DFT results

Calculations on orthorhombic Zr4CN3 (space group Cmmm) (-1% uniaxial strain along [001]) with DFT (PBE) yield a density of states within about 0.2 eV of the Fermi level of 0.284 states/eV per atom, an energy relative to the unstrained cell of 1.478 meV/atom and a uniaxial stress, positive in tension of -3.741 GPa.

With DFT (PBE), we obtain for monoclinic PdPtGe (space group Pm) (-0.8% biaxial strain in the (010) plane) a longest distance from Pt to its first shell of neighbours of 2.997 Å and a strain normal to the (010) plane of 1.459 %.

Calculations on tetragonal divanadium nitride (space group P42/mnm) with DFT-LDA yield a density of states within about 0.2 eV of the Fermi level of 0.838 states/eV per atom.

Calculations on orthorhombic Cu3In5Sn3Sb (space group Amm2) with PET-OMat-S (machine-learned potential) yield a shear modulus (Hill average) of 6.98 GPa and a Young's modulus (Hill average) of 19.96 GPa.

Calculations on Si6Ge5C (space group Cm) with DFT-LDA (remark: doubtful: it includes the strain energy of another functional's geometry) yield a formation energy of 0.11 eV per atom.

With HSE06@PBE, we obtain for HgZnS2 (space group R3m) (+3% biaxial strain in the (0001) plane, other dimensions held) a calculated smallest direct gap of 1.164 eV.

Calculations on monoclinic NbV3O8 (space group P2/m) (+2.4% shear strain between [100] and [010]) with DFT (PBEsol) yield a mean distance to the nearest neighbour of 1.906 Å, a shortest distance from O to its first shell of neighbours of 1.827 Å and a longest distance from O to its first shell of neighbours of 2.089 Å.

Calculations on rhombohedral Cd5S2SeTe2 (space group R3m) (-2.25% uniaxial strain along [0001], other dimensions held) with DFT (r2SCAN) (remark: without LO-TO splitting) yield a highest zone-center phonon frequency of 290 cm⁻¹.

Calculations on trigonal Ga2SbAs (space group P3m1) with PBE+D3(BJ) (remark: without LO-TO splitting) yield a highest zone-center phonon frequency of 255 cm⁻¹.

Calculations on orthorhombic MnFe2Pd4Pt5 (space group Pmm2) (on the lattice of MnFe2Pd4Ni5) with DFT (PBEsol) yield a net magnetic moment of 1.03 μB per atom.

Calculations on HfZrTi2O8 (space group Pm) (+1.6% biaxial strain in the (001) plane, other dimensions held) with PBE+U yield a mean electron effective mass of 1.06 electron masses.

With DFT-LDA, we obtain for hexagonal Ta2CrN3 (space group P-6m2) (at 4 GPa) a volume of 9.5 Å³ per atom.

With DFT (PBEsol), we obtain for Al2AgCuCl8 (space group P-4) a mean electron effective mass of 0.43 electron masses.

Calculations on a 2D sheet of germanium monoselenide with DFT (PBE) yield a lattice constant a of 3.975 Å, a lattice constant b of 4.266 Å, a mean distance to the nearest neighbour of 2.539 Å and a height between the outermost atoms of 2.607 Å.

Calculations on hexagonal W4GaAlC2 (space group P-6m2) (+1% uniaxial strain along [0001]) with DFT-LDA yield a density of states within about 0.2 eV of the Fermi level of 0.580 states/eV per atom.

Calculations on monoclinic In2Al3P2As3 (space group Cm) (+1.6% uniaxial strain along [001]) with DFT (PBE) yield a longest distance from Al to its first shell of neighbours of 2.508 Å and a mean transverse strain of -0.321 %.